DFT results

Task: estimate the PBE0-D3(BJ) result for the gas-phase reaction In(nPr)Cl2 → InHCl2 + propene (remark: not checked against measurements).
Answer: one-step enthalpy of the transition state relative to the reactants at 298 K 187.3 kJ/mol and S_TS − S_reactants at 298 K and 1 bar, single step -14 J/(mol K)

Q: What does ωB97M-V//ωB97X-D3(BJ) give for the gas-phase reaction C6H5NH2 + Si(OCH3)(OSiH3)3 → Si(OH)(OSiH3)3 + C6H5NHCH3 (second reactant: a molecular model of a methoxy group; surface modeled: silica) (remark: not checked against measurements)?
A: The ΔH‡ (298 K, singlet path, vs. separated reactants) is 270.0 kJ/mol.

Q: What does r2SCAN-D4//ωB97X-D3(BJ) give for the protonolysis reaction SiCl4(g) + HCOOH(g) → SiCl3OCHO(g) + HCl(g) (remark: the same calculation in ωB97M-V missed its lab check on activation energies)?
A: The ΔH‡ (298 K, singlet path, vs. separated reactants) is 62.9 kJ/mol.

Q: What does ωB97M-V//PBE0-D3(BJ) give for the gas-phase reaction Ru(EtCp)Et(CO)2 + NH3 → Ru(EtCp)(NH2)(CO)2 + C2H6 (remark: not checked against measurements; the barrier from the reactants' complex may be much higher)?
A: The single-step enthalpy barrier at 298 K from separated reactants is 249.3 kJ/mol, the one-step free-energy barrier at T = 298 K and p = 1 bar, measured from the isolated reactants is 291 kJ/mol, the one-step free-energy barrier at T = 500 K and p = 1 bar, measured from the isolated reactants is 321 kJ/mol and the one-step free-energy barrier at T = 700 K and p = 1 bar, measured from the isolated reactants is 349 kJ/mol.

Q: What does ωB97M-V//PBE0-D3(BJ) give for the gas-phase reaction Si(iBu)F3 → SiHF3 + Me2C=CH2 (remark: not checked against measurements)?
A: The one-step enthalpy of the transition state relative to the reactants at 298 K is 298.1 kJ/mol, the G_TS − G_reactants at 298 K and 1 bar, single step is 302 kJ/mol, the G_TS − G_reactants at 500 K and 1 bar, single step is 305 kJ/mol and the G_TS − G_reactants at 700 K and 1 bar, single step is 307 kJ/mol.

Task: estimate the r2SCAN-D4//PBE0-D3(BJ) result for the gas-phase reaction Ru(iPr-amd)2(CO)2 + H2 → RuH(iPr-amd)(CO)2 + HiPr-amd (iPr-amd: N,N'-diisopropylacetamidinato) (remark: not checked against measurements; oxidative addition wasn't searched).
Answer: single-step enthalpy barrier at 298 K from separated reactants 112.5 kJ/mol

Q: What does r2SCAN-D4//PBE0-D3(BJ) give for the gas-phase reaction Ti(iPr)(NMe2)3 → TiH(NMe2)3 + propene (remark: not checked against measurements)?
A: The one-step enthalpy of the transition state relative to the reactants at 298 K is 139.9 kJ/mol.

Task: estimate the r2SCAN-D4//ωB97X-D3(BJ) result for the gas-phase reaction Zr(N(CH3)2)4 + cyclo[NHSiH2NHSiH2] → Zr(cyclo[NSiH2NHSiH2])(N(CH3)2)3 + HN(CH3)2 (second reactant: a molecular model of a silazane ring of two Si; surface modeled: silicon nitride) (remark: not checked against measurements; a structure keeps a stray imaginary mode).
Answer: ΔH‡ (298 K, singlet path, vs. separated reactants) -11.7 kJ/mol